A phosphorus substitutional on oxygen (site 2 of 4) in lanthanum vanadate in P2$_{1}$/c (1-in-16 replacement) was studied in OFR2 (remark: doubtful: it includes the strain energy of another functional's geometry), where its energy of substitution equals 6.25 eV.

A neutral vacant silicon site in LaRh$_{2}$ZnSi in P4/nmm (30-atom cell, chemical potentials of the pure elements) was studied in PET-OMat-S (machine-learned potential), where its formation energy E$_{f}$ equals 3.19 eV.

Within OFR2, a substitutional rhodium atom in bismuth-I (1-in-32 replacement) (remark: doubtful) is found to have a mean density of states in a window of roughly ±0.4 eV centred on E$_{F}$ of 0.285 states/eV per atom.

A palladium substitutional on indium (3-fold site) in In$_{3}$Se$_{4}$ in R$\bar{3}$m (1-in-12 replacement) was studied in DFT-r2SCAN (remark: doubtful: it includes the strain energy of another functional's geometry), where its energy of substitution equals 1.18 eV.

The (1 1 0) surface plane of SrTl in Pm$\bar{3}$m (17.0-Å-thick slab) was studied in PBEsol+D3(BJ), where its workfunction equals 3.05 eV.

A film, in (100) orientation, of Rb$_{2}$NiSb$_{2}$ (~7 Å thick, indexed on the ordered crystal's axes, outermost Sb replaced by P) was studied in DFT-r2SCAN, where its ionization energy equals 1.79 eV.

ordered Ge$_{1.5}$Si$_{3.5}$C in Cm was studied in DFT-HSE06, where its mean density of states in a window of roughly ±0.4 eV centred on E$_{F}$ equals 0.022 states/eV per atom.

Within DFT-HSE06, Hg substituting for Ga (site 2 of 2) in Ga3BP4 in P-4m2 (1 in 12) is found to have a theoretical energy gap between occupied and unoccupied states of 0.000 eV and a max. atomic spin moment m$_{s}$ of 0.127 μB.

A hydrogen substitutional on oxygen in scheelite-type strontium molybdate in I4$_{1}$/a (6.25% H-doped) was studied in DFT-PBEsol (remark: doubtful: differences from other cells or methods may come from unequal k-meshes, smearings or other settings), where its max. atomic spin moment m$_{s}$ equals 0.416 μB.

The (110) surface of YScInAl in F-43m (5.0 Å film) was studied in DFT-r2SCAN, where its average nearest-neighbor distance equals 3.050 Å, its separation of the film's two opposite outermost atomic planes equals 3.255 Å and its minimum atomic pair distance r$_{min}$ equals 2.999 Å.

The (1 1 0) surface plane of Nb$_{5}$Ir$_{4}$Pd in P4/mmm (6.0-Å-thick slab) was studied in DFT-r2SCAN, where its mean density of states in a window of roughly ±0.2 eV centred on E$_{F}$ equals 0.880 states/eV per atom.

Within optB88-vdW, PdPtAs4 in P21/c is found to have a mean density of states in a window of roughly ±0.4 eV centred on E$_{F}$ of 0.177 states/eV per atom.

Within DFT-HSE06, the (1 1 0) surface plane of Co$_{3}$In$_{2}$O$_{8}$ in C2/m (9.9-Å-thick slab) (remark: doubtful: it includes the strain energy of another functional's geometry) is found to have a surface energy of 1.10 J/m2.

An indium substitutional on titanium in titanium(II) sulfide in P6$_{3}$/mmc (1-in-18 replacement) was studied in DFT-r2SCAN, where its energy of substitution equals 4.17 eV.

wurtz-stannite Cu$_{2}$CdSiS$_{4}$ was studied in r2SCAN0, where its theoretical widest gap in the density of states around E$_{F}$ equals 3.340 eV and its theoretical energy gap between occupied and unoccupied states equals 3.340 eV. Experimentally, Cu2CdSiS4 (Pmn21) has a band gap of 2.45 eV (wurtz-stannite, 300 K, indirect).

Within DFT-PBEsol, a neutral La vacancy (next to 5 Ge and 2 Pd) in La3PdGe3 in Imm2 (35-atom cell, from the pure elements) is found to have a formation energy E$_{f}$ of 3.16 eV.

Within PET-OMAD-S (machine-learned potential), RuPt$_{2}$Au in R$\bar{3}$m is found to have a softest optical mode frequency at q = 0 (negative if unstable) of 54.11 1/cm.

An aluminum substitutional on indium in Ni$_{3}$In in P6$_{3}$/mmc (1-in-6 replacement) was studied in HSE03, where its mean density of states in a window of roughly ±0.4 eV centred on E$_{F}$ equals 0.405 states/eV per atom, its spin polarization around the Fermi energy equals -35.60 % and its max. atomic spin moment m$_{s}$ equals 0.690 μB.

A calcium substitutional on scandium in Y$_{4}$ScAs$_{5}$ in I4/m (1-in-4 replacement) was studied in DFT (LDA) (remark: doubtful: it includes the strain energy of another functional's geometry), where its energy of substitution equals 0.56 eV.

InGaTeS5 in P1 was studied in SevenNet-l3i5+D3(BJ) (machine-learned potential), where its formation energy per atom equals -0.39 eV per atom.

Within DFT-HSE06, a neutral vacant lanthanum site in LaYBi in P4/nmm (24-atom cell, chemical potentials of the pure elements) (remark: doubtful: it includes the strain energy of another functional's geometry) is found to have a formation energy E$_{f}$ of 2.81 eV.

CuGaSn2O6 in R3 was studied in DFT-r2SCAN, where its mean density of states in a window of roughly ±0.4 eV centred on E$_{F}$ equals 0.593 states/eV per atom.

Ti$_{3}$V$_{2}$N$_{4}$ in C2/m was studied in DFT-HSE06, where its mean density of states in a window of roughly ±0.2 eV centred on E$_{F}$ equals 0.169 states/eV per atom.

Within r2SCAN+rVV10, CoNiSi2 in Pmc21 is found to have a mean density of states in a window of roughly ±0.2 eV centred on E$_{F}$ of 0.312 states/eV per atom.

An indium substitutional on silver (8-fold site) in Mg$_{5}$Ag$_{4}$Cu in P4/mmm (1-in-16 replacement) was studied in vdW-DF-cx, where its mean density of states in a window of roughly ±0.4 eV centred on E$_{F}$ equals 0.281 states/eV per atom.

A tellurium substitutional on phosphorus in Ga$_{3}$N$_{2}$P in Imm2 (1-in-5 replacement) was studied in AM05 (remark: doubtful: it includes the strain energy of another functional's geometry), where its energy of substitution equals 2.12 eV.

SrFeCr2O8 in P-3m1 was studied in DFT-HSE06, where its mean density of states in a window of roughly ±0.4 eV centred on E$_{F}$ equals 0.198 states/eV per atom, its spin polarization around the Fermi energy equals -100 % and its max. atomic spin moment m$_{s}$ equals 4.011 μB.

Within PET-OMat-S (machine-learned potential), AuAg$_{2}$In in P$\bar{3}$m1 is found to have a formation energy per atom of 0.00 eV per atom.

Mg$_{3}$Mn$_{2}$SnBr$_{18}$ in P$\bar{1}$ was studied in DFT-r2SCAN, where its volume per atom equals 27.1 Å³ per atom.

Within DFT-HSE06, the (110) surface of Pd5Zn4Al in P4/mmm (8.6 Å film) is found to have a theoretical VBM–CBM gap of 0.00 eV.

Within HISS, the (1 1 0) surface plane of KCuH$_{2}$ in C2/m (4.2-Å-thick slab) is found to have an ionization energy of 4.42 eV.

Within DFT-HSE06, a (001) film of CoNi2Al2 (about 7 Å thick (on the ordered crystal's own axes), with Ag for the outermost Ni) is found to have a net magnetic moment μ of 0.11 μ_B/atom.